Calculated properties

- orthorhombic RbBe$_4$(BO$_3$)$_3$ (Pnma, #62): DFT-r2SCAN elastic constant C$_{44}$ 47.2 GPa, elastic constant C$_{55}$ 66.3 GPa, elastic constant C$_{66}$ 92.9 GPa
- SrCuZnGa2 (I-4m2): DFT-r2SCAN plasma frequency 5.79 eV, v$_F$,rms 7.61 ×10⁵ m/s, ρλ 11.9 ×10⁻¹⁶ Ω m², lowest free-carrier plasma energy 5.63 eV, largest principal plasma frequency 6.08 eV, resistivity scaling figure of merit ρλ for the best axis 11.7 ×10⁻¹⁶ Ω m²
- tetragonal CrIr$_8$ (I4/mmm, #139): DFT-r2SCAN imaginary dielectric function ε$_2$ (interband only) at 0.5 eV 146, imaginary dielectric function ε$_2$ (interband only) at 0.75 eV 80, imaginary dielectric function ε$_2$ (interband only) at 1 eV 58, imaginary dielectric function ε$_2$ (interband only) at 1.25 eV 44, imaginary dielectric function ε$_2$ (interband only) at 1.5 eV 38, imaginary dielectric function ε$_2$ (interband only) at 2 eV 43
- orthorhombic BaPdGe$_2$ (Pmmn, #59): DFT-r2SCAN (remark: metallic, and in good metals electrons carry most of the heat) bulk/shear modulus ratio 2.78, longitudinal sound velocity 3.60 km s⁻¹, shear sound velocity 1.78 km s⁻¹, Debye-averaged speed of sound 2.00 km s⁻¹, θ$_{Debye}$ 205 K, κ$_{ph}$,min 0.48 W/(m·K)